DFT results

[LDA] a parallel bilayer of MoS2 sliding from AbA BcB to AbA CaC stacking, sites lettered from the bottom, anions in capitals (remark: not checked against measurements): 2D elastic constant C11 of one layer = 146.7 N/m, 2D elastic constant C12 of one layer = 33.5 N/m
[LDA] 0°-aligned H-MoTe₂ bilayer undergoing interlayer slip from AbA BcB to AbA CaC, biaxial strain ε = -2%, site order: bottom to top, uppercase = anion (remark: not checked against measurements): 2D elastic constant C11 of one layer = 113.6 N/m, 2D elastic constant C12 of one layer = 22.4 N/m